Computed values

Within WC, cubic BiSb in Fm-3m (remark: doubtful) is found to have an electronic density of states near the Fermi level (within about 0.2 eV) of 0.239 states/eV per atom and a mean Fermi velocity ⟨v_F⟩ of 6.668 10⁵ m/s.
Within WC, tetragonal Ti2YLuO6 in P4/mmm is found to have an electronic density of states near the Fermi level (within about 0.2 eV) of 0.375 states/eV per atom.
CoCuAl in F-43m was studied in DFT (r2SCAN), where its electronic density of states near the Fermi level (within about 0.2 eV) equals 1.222 states/eV per atom, its mean Fermi velocity ⟨v_F⟩ equals 2.632 10⁵ m/s, its electron spin polarization in an energy window around E_F equals -67.03 % and its largest local magnetic moment (spin contribution) equals 1.607 μB.
Li3Al5 in P2/m was studied in DFT (r2SCAN) (remark: doubtful), where its electronic density of states near the Fermi level (within about 0.2 eV) equals 0.356 states/eV per atom.
Within DFT (r2SCAN), LiPd2Sb in Fm-3m is found to have an electronic density of states near the Fermi level (within about 0.2 eV) of 0.382 states/eV per atom and a mean Fermi velocity ⟨v_F⟩ of 8.581 10⁵ m/s.
Within DFT-PBEsol, cubic LaH2 in Fm-3m (lattice fixed to that of LuH2) is found to have an electronic density of states near the Fermi level (within about 0.2 eV) of 0.221 states/eV per atom, a mean Fermi velocity ⟨v_F⟩ of 7.209 10⁵ m/s, an elastic tensor component C11 of 150.0 GPa, an elastic tensor component C12 of 193.6 GPa and an elastic tensor component C44 of -3.28 GPa.
Within AM05, hexagonal Fe2OS in P-6m2 (at a pressure of 10 GPa) is found to have an electronic density of states near the Fermi level (within about 0.2 eV) of 1.083 states/eV per atom, an electron spin polarization in an energy window around E_F of -63.77 % and a largest local magnetic moment (spin contribution) of 1.326 μB.
In2Al2N3P in Pmm2 (+1.5% uniaxial strain along [100]) was studied in DFT (LDA), where its electronic density of states near the Fermi level (within about 0.2 eV) equals 0.071 states/eV per atom, its E_strain equals 1.535 meV per atom and its uniaxial normal stress (compression negative) equals 2.265 GPa.
CuPSe2 in R3m was studied in TPSS (remark: doubtful), where its electronic density of states near the Fermi level (within about 0.2 eV) equals 0.096 states/eV per atom.
tetragonal Sn2In2Ag in I4/mmm was studied in r²SCAN+rVV10, where its electronic density of states near the Fermi level (within about 0.2 eV) equals 0.389 states/eV per atom.
Within DFT (r2SCAN), PtGe2 in Pnnm (+2% biaxial strain in the (001) plane, other dimensions held) is found to have an electronic density of states near the Fermi level (within about 0.2 eV) of 0.360 states/eV per atom, an E_strain of 14.62 meV per atom and a mean biaxial stress (tension positive) of 6.480 GPa.
hexagonal close-packed W was studied in DFT-PBE, where its electronic density of states near the Fermi level (within about 0.2 eV) equals 1.000 states/eV per atom and its mean Fermi velocity ⟨v_F⟩ equals 5.101 10⁵ m/s.